First-principles data

## bare Co(0001), Mo atom (in ClMoO2; bonded to 2 O and Cl, and to 2 Co of the surface) of reacted MoO2Cl2 (split into ClMoO2 (on Co) and Cl (on Co)), coverage 1.19 per nm²
RPBE ΔSCF on r2SCAN+rVV10 geometries results
remark: its lab check passed, but had no case like this; its calibration, in a metal, may not carry over; other products may be lower; less sure for a transition metal in a compound
core-level Mo 3d5/2 binding energy (from the Fermi level, calibrated to one measured line): 229.10 eV